First-principles data

DFT (r2SCAN) predicts that monoclinic perovskite BiScO3 has a depth of the self-trapped electron's level of 1.79 eV and an electron self-trapping energy of 0.20 eV. DFT (r2SCAN) predicts that NaTi2(PO4)3 (R-3c) has a depth of the self-trapped electron's level of 1.64 eV and an electron self-trapping energy of 0.74 eV. DFT (r2SCAN) predicts that SrY4Si3O13 (P-6) has a depth of the self-trapped electron's level of 1.60 eV, an electron self-trapping energy of 0.62 eV and a depth of the level of an electron self-trapped on Y of 1.60 eV. DFT (r2SCAN) gives Pb3TiO5 (P21) a depth of the self-trapped electron's level of 1.01 eV and an electron self-trapping energy of 0.02 eV. DFT (r2SCAN) predicts that Li8TaNb7O24 (R3) has a depth of the self-trapped electron's level of 1.06 eV, an electron self-trapping energy of 0.40 eV and a depth of the level of an electron self-trapped on Nb of 1.06 eV. DFT (r2SCAN) predicts that LiSrBiMoO6 (P21/m) has a depth of the self-trapped electron's level of 2.27 eV, an electron self-trapping energy of 1.04 eV and a self-trapping energy of an electron on a metal or metalloid of 1.04 eV. DFT (r2SCAN) predicts that alpha-SnWO4 has a depth of the self-trapped electron's level of 1.11 eV, an electron self-trapping energy of 0.25 eV and a self-trapping energy of an electron on a metal or metalloid of 0.25 eV. DFT (r2SCAN) predicts that Sr5Ta4O15 (P-3m1) has a depth of the self-trapped electron's level of 0.98 eV and an electron self-trapping energy of 0.33 eV. DFT (r2SCAN) gives MgWO4·H2O (Pnma) a depth of the self-trapped electron's level of 2.60 eV, an electron self-trapping energy of 1.10 eV and a depth of the level of an electron self-trapped on W of 2.60 eV. DFT (r2SCAN) predicts that Sr3TeO6 (P-1) has a depth of the self-trapped electron's level of 2.48 eV, an electron self-trapping energy of 0.88 eV and a self-trapping energy of an electron on a metal or metalloid of 0.88 eV. DFT (r2SCAN) predicts that Tl2WO6 (P212121) has a depth of the self-trapped electron's level of 0.85 eV and an electron self-trapping energy of 0.13 eV. DFT (r2SCAN) predicts that Lu2TiO5 (Cmcm) has a depth of the self-trapped electron's level of 1.69 eV and an electron self-trapping energy of 0.75 eV. DFT (r2SCAN) gives KNaTiGeO5 (P1) a depth of the self-trapped electron's level of 2.43 eV, an electron self-trapping energy of 1.10 eV and a self-trapping energy of an electron on a metal or metalloid of 1.10 eV. DFT (r2SCAN) predicts that PbTi(PO4)2 (C2/c) has a depth of the self-trapped electron's level of 1.85 eV and an electron self-trapping energy of 0.85 eV. DFT (r2SCAN) predicts that Sn2Nb2O7 (C2/m) has a depth of the self-trapped electron's level of 0.96 eV, an electron self-trapping energy of 0.34 eV and a self-trapping energy of an electron on a metal or metalloid of 0.34 eV. DFT (r2SCAN) gives La2TeO6 (P21) a depth of the self-trapped electron's level of 2.63 eV, an electron self-trapping energy of 1.04 eV and a self-trapping energy of an electron on a metal or metalloid of 1.04 eV.